MoNb6N7 in R-3m by DFT-PBEsol -> formation energy -1.07 eV/atom